Task: estimate the r2SCAN+rVV10 result for P-6m2 LiPd(10-11) on Pnma YFeO3(110).
Answer: shortest nearest-neighbour distance across the interface 1.82 angstrom and interface dipole (ID) 0.789 eV

Task: estimate the r2SCAN+rVV10 with HSE06 band edges result for Fm-3m Cu(100) on Pnma Sr2Ge(001) (remark: this method failed a lab check: a barrier's change between two metals on one substrate).
Answer: Ec − EF at the interface 0.351 eV and EF − Ev at the interface 0.433 eV

Task: estimate the r2SCAN+rVV10 result for Fe5Ir3 (Cmmm).
Answer: Wad on Al(001) (r²SCAN+rVV10) 4.23 J/m² and wetting ratio with the aluminum (001) surface calculated using r2SCAN with the rVV10 van der Waals correction 1.725

Q: What does r2SCAN+rVV10 give for the TaN(10-11) (P-62m)/BeS(100) (F-43m) interface, lattice match 2?
A: The shortest nearest-neighbour distance across the interface is 1.58 angstrom and the interface dipole (ID) is -0.400 eV.

Task: estimate the r2SCAN+rVV10 result for the Co(0001)/baddeleyite-type HfO2(111) interface (remark: this method failed a lab check: a work of adhesion's change between two substrates).
Answer: work of interfacial separation per unit area 1.30 J/m², work of adhesion (lesser of the work of separation and twice the metal surface energy) 1.30 J/m² and contact angle 119 degrees

Q: What does r2SCAN+rVV10 with HSE06 band edges give for Pr2O2Se(01-11) (P-3m1) grown on AgAlSe2(110) (I-42d) (remark: 4f levels left out)?
A: The valence band offset ΔEv (positive if lower in AgAlSe2) is 0.202 eV and the conduction band offset ΔEc (positive if lower in AgAlSe2) is 0.892 eV.

Task: estimate the r2SCAN+rVV10 with HSE06 band edges result for YOI/WTeS bilayer (remark: this method failed a lab check: barrier for holes).
Answer: valence band offset ΔEv (positive if lower in YOI) 0.837 eV

Q: What does a dielectric-dependent hybrid + SOC give for β-(In0.125Ga0.875)2O3/β-Ga2O3, coherently strained to (010)-oriented β-Al0.75In0.5Ga0.75O3?
A: The conduction band offset ΔEc (positive if lower in β-(In0.125Ga0.875)2O3) is 0.184 eV, the calculated band gap Eg of β-(In0.125Ga0.875)2O3 is 4.74 eV and the calculated band gap Eg of β-Ga2O3 is 4.87 eV.